First-principles data

| formula | method | remark | result |
|---|---|---|---|
| V(110) on Ti-ended Ti2SnC(0001) (211 MAX structure) | r2SCAN+rVV10 | - | work of separation 4.50 J/m²; work of adhesion (at most twice the metal's surface energy) 4.50 J/m²; contact angle 57 degrees; spacing 2.41 Å |
| rhombohedral RbNdS2 (0001) deposited on hexagonal WSe2 (0001) | r2SCAN+rVV10 | - | work of separation 0.19 J/m²; shortest distance across 3.46 Å; interface dipole -1.51 eV |
| cubic RuAl (110) deposited on cubic La2O3 (110) | r2SCAN+rVV10 | this method failed a lab check: work of separation | work of separation 1.41 J/m² |
| hexagonal YGa2 (0001) deposited on hexagonal WSe2 (0001) | r2SCAN+rVV10 | this method failed a lab check: work of separation | work of separation 1.15 J/m² |
| orthorhombic Hf3AlN (001) deposited on hexagonal Tl (10-11) | r2SCAN+rVV10 | - | work of separation 1.78 J/m²; shortest distance across 2.78 Å; contact potential 0.39 eV |
| Pb (111) on a wurtzite-type GaN (10−10) substrate | r2SCAN+rVV10 | this method failed its lab check | work of separation 0.95 J/m²; work of adhesion (at most twice the metal's surface energy) 0.93 J/m²; contact angle 0 degrees |
| cubic Ca (100) deposited on tetragonal CuPN2 (101) | r2SCAN+rVV10 | this method failed a lab check: work of separation | work of separation 3.47 J/m² |
| TaN (10-10) [P-62m] deposited on cubic ScAl3 (111) | r2SCAN+rVV10 | - | work of separation 4.07 J/m²; shortest distance across 1.98 Å; contact potential 0.35 eV |
| Ni(111) on SnO2-ended BaSnO3(001) (cubic perovskite structure) | r2SCAN+rVV10 | this method failed a lab check: a work of adhesion's change between two substrates | work of separation 1.92 J/m²; work of adhesion (at most twice the metal's surface energy) 1.92 J/m²; contact angle 103 degrees |
| orthorhombic CaPtO3 (010) deposited on hexagonal MoTe2 (0001) | r2SCAN+rVV10 | - | work of separation 0.71 J/m²; shortest distance across 3.27 Å; interface dipole -2.30 eV |
| cubic TiC (100) deposited on tetragonal Pt3Ge (211) | r2SCAN+rVV10 | - | work of separation 2.93 J/m²; shortest distance across 2.00 Å; contact potential -0.62 eV |
| Pm-3m FeRh(100) on Fdd2 Ba3P4(100) | r2SCAN+rVV10 | this method failed a lab check: work of separation | work of separation 2.84 J/m² |